DFT results

At the DFT-r2SCAN level, the ($\bar{1}$13)-oriented twin boundary within monoclinic HfO$_2$ (remark: may depend on the cell's size) shows a shortest Hf-Hf distance of 3.24 Å, a shortest Hf-O distance of 2.00 Å and a shortest O-O distance of 2.43 Å.

According to DFT-r2SCAN, the (22$\bar{4}$5) symmetric tilt grain boundary about the [1$\bar{1}$00] axis in hcp Hf (remark: may depend on the cell's size) has a shortest Hf-Hf distance of 2.75 Å.